Simulation summary

r2SCAN predicts that the Co_Mn defect (site 1 of 4) in cubic Mn (I4̄3m) (1 out of 29) (remark: doubtful) has a substitution energy of 1.09 eV.

TM gives As substituting for Sb (site 1 of 2) in Sc8BiSb5 (I-4) (1 in 10) (remark: doubtful: it includes the strain energy of another functional's geometry) a substitution energy of -0.55 eV.

r2SCAN+SOC predicts that the Al_Sn defect in ζ-Cu₁₀Sn₃ (P6₃/m) (1 out of 6) (remark: doubtful: it includes the strain energy of another functional's geometry) has a substitution energy of -0.85 eV.

mBEEF predicts that the Zn_Cr defect in orthorhombic CrSbSe₃ (Pnma) (1 out of 8) (remark: doubtful: it includes the strain energy of another functional's geometry) has a substitution energy of 1.69 eV.